| Compound | Symmetry | Case | Functional | Modulus of rigidity [GPa] | Young's modulus [GPa] | expt. |
|---|---|---|---|---|---|---|
| MnPdAl | P4/mmm | - | r²SCAN | 45 | 121 | - |
| Mg5Nb2O10 | P-1 | no spin | r²SCAN | 68.2 | 169 | - |
| NaFe4In5Mo6O32 | P1 | - | r²SCAN+U | 40 | 108 | - |
| BeB2C2 | Pm | - | r²SCAN | 139 | 332 | - |
| LaPdSb | P63mc | - | r²SCAN | 34 | 90 | - |
| LaCoC | P42/mmc | - | PBEsol | 41 | 112 | - |
| Co2Pd14S7 | Fmm2 | - | PBEsol | 49 | 133 | - |
| IrP2 | P21/c | - | r²SCAN+rVV10 | 145 | 356 | - |
| Pd3Tl | P63/mmc | - | LDA | 40 | 111 | - |
| Cu3MgRh2O6 | C2/m | - | r²SCAN | 43 | 118 | - |
| CuMg2NiO4 | Imma | - | r²SCAN+U | 101 | 252 | - |
| MoMnSi | Pnma | - | r²SCAN | 106 | 266 | - |
| CaLuCo2C2 | P-4m2 | - | r²SCAN | 61 | 154 | - |
| HfN | R-3m | - | PBEsol | 179 | 442 | HfN (Fm-3m): Young's modulus = 420 GPa (ceramic, 298 K, 5% porosity); HfN (cubic, Fm-3m): shear modulus = 202 GPa |
| paramontroseite VO2 | - | - | r²SCAN | 60 | 147 | - |
| Sr3Y2Ge3O12 | Ia-3d | - | r²SCAN | 56 | 145 | - |
| FeV3S4Cl4 | Cc | - | r²SCAN+D4 | 16 | 42 | - |
| TlNi2Te3 | P-3m1 | - | r²SCAN+rVV10 | 20 | 52 | - |
| FeMo2O4 | I41/amd | - | r²SCAN+U | 41 | 113 | - |
| Ag2S | Cmcm | no spin | r²SCAN+rVV10 | 10.4 | 29 | - |
| In3SnGeBiAs2 | R3m | - | r²SCAN | 24 | 63 | - |
| La2NiAl7 | I41md | - | r²SCAN | 52 | 129 | - |
| FeO | P42/mmc | - | r²SCAN+U | 25 | 71 | FeO (wüstite, Fm-3m): shear modulus = 47 GPa (298 K, polycrystalline average) |
| Mn2VSi | Fm-3m | - | r²SCAN | 144 | 363 | - |